MgNa4Si2Se6 (space group C2), -1% uniaxial strain parallel to [100] by DFT-HSE06 → volume per atom 23.5 Å³ per atom
WMoHf2O10 (space group Pm), (001) in-plane biaxial strain of +1% by DFT-PBEsol → calculated Eg 0.95 eV
TaGeW2Si2 (space group Amm2), under 20 GPa pressure by DFT-HSE06 → calculated Eg 0.00 eV
V2In (space group Cmcm) by DFT-HSE06 (remark: doubtful: it includes the strain energy of another functional's geometry) → heat of formation 0.08 eV/atom